First-principles data

| Crystal | Functional | Work of separation [J/m²] | Work of adhesion (at most twice the metal's surface energy) [J/m²] | Contact angle [degrees] | Spacing [Å] |
|---|---|---|---|---|---|
| ZrC(001) (rock salt structure) with a Bi(0001) overlayer | r²SCAN+rVV10 | 0.660 | 0.622 | 0 | 2.89 |